Calculated properties

1. melt-quenched amorphous InGaZnO4 (quench rate 3 K/ps), O atom (bonded to 1 In, 1 Ga and 1 Zn; 2.80 Å from the defect) at an O vacancy holding one H (charge -1; as H on metal; the missing O was bonded to 2 Ga and 1 Zn; nearest metals Zn at 1.4 Å, Ga at 1.4 Å, Ga at 2.0 Å, Zn at 3.4 Å and Zn at 3.7 Å): HSE06 on r²SCAN geometries (remark: such values missed their lab check; a learned potential made the glass; it may ionize in a larger cell; metals trap two of the electrons, and in HSE06 such forms are almost never as stable as charge +1) ¹⁷O quadrupolar coupling constant C_Q 5.72 MHz